Simulation summary

Formula, Symmetry, Functional, Shear modulus [GPa], Young's modulus [GPa]
Tb3Co2Ge7, Cmmm, DFT-r2SCAN, 54, 137